Computed values

With HSE06@PBE, we obtain for cubic Na$_{2}$O [Fm$\bar{3}$m] ([001], [110] shear strain component = +4.5%) a computed min. direct gap of 3.465 eV.